AlB3C3 in R-3c was studied in diffusion Monte Carlo on cohesion (with LDA's fixed nodes, against r2SCAN), where its correction by diffusion Monte Carlo to the cohesive energy equals -0.08 eV per atom.
Within HSE06 hybrid DFT, tetragonal Tc2LaBa2O6N in I4/mmm is found to have a computed least direct gap of 2.22 eV.
Within r2SCAN meta-GGA, LiNbO3-type ZnGeO3 in R3c is found to have a formation energy of -1.69 eV per atom.
Within r2SCAN meta-GGA, triclinic V5Nb2O10(1-20) surface in P-1 is found to have a surface energy of 1.14 J/m².
triclinic RhC2O5 in P-1 was studied in r2SCAN+rVV10, where its density equals 3.28 g/cm³, its energy above competing phases equals 63 meV/atom and its cohesive energy equals 5.61 eV/atom.
Within r2SCAN meta-GGA, Ca2Pd2O5 in Pmc21 is found to have a formation energy of -1.74 eV per atom.
tetragonal indium monosulfide in P41212 was studied in r2SCAN+rVV10, where its computed least direct gap equals 1.61 eV. Experiment gives InS (β, orthorhombic) a smallest direct gap of 2.58 eV.
rhombohedral Ga4Ni3V12N4S in R3 was studied in r2SCAN meta-GGA, where its density equals 7.12 g/cm³, its energy above competing phases equals 30 meV/atom, its cohesive energy equals 5.09 eV/atom and its states at Fermi level equals 0.45 per eV per atom.
Within r2SCAN+U, orthorhombic W2NiO6 in Pbcn is found to have a density of 8.74 g/cm³ and an energy above competing phases of 41 meV/atom.
Within r2SCAN meta-GGA, cubic Pd3Co2Fe11(210) surface in Pm-3m is found to have a surface energy of 2.30 J/m².
tetragonal FeBiO4 in I41md was studied in HSE06 hybrid DFT, where its volume equals 12.0 Å³ per atom.
Within r2SCAN meta-GGA, hexagonal Pb3Zr5Si(10-10) surface in P63/mcm is found to have a surface energy of 1.29 J/m².